DFT (r2SCAN) gives TaFe₄Al₈ (space group #139) a magnetic moment of 0.5 μB/atom.